First-principles data

compound  symmetry  case  functional  remark  total mass-weighted distortion ΔQ (+2/+1) [amu^½ Å]  peak atomic displacement for the +2/+1 charge-state pair [angstrom]
monoclinic HfO2  P21/c  Rh_{Hf}, total magnetic moment 3 μB for q = +2 and 2 μB for q = +1  hybrid DFT (HSE06)  the same atoms are lower as another defect; the spin is unsure  2.98  0.13